Calculated properties

Experimentally, Co (hcp, P63/mmc) has a work function of 5 eV.
Task: estimate the DFT (PBEsol) result for Co (303̄1) in No. 194 (vicinal, unreconstructed, terrace plane: (101̄0), terrace termination: short d_12, edge termination: 2nd lowest PBEsol energy, min. CN: 6 (Co)) (remark: not checked against measurements).
Answer: work function 4.55 eV